Calculated properties

Q: What does DFT-r2SCAN give for tetragonal BaSrCu2Se2F2 in P4mm, #99 (remark: signs depend on the cell's orientation)?
A: The piezoelectric strain coefficient (d15) is -4.5 pC/N, the piezoelectric strain coefficient (d31) is -1.6 pC/N and the piezoelectric strain coefficient (d33) is 1.7 pC/N.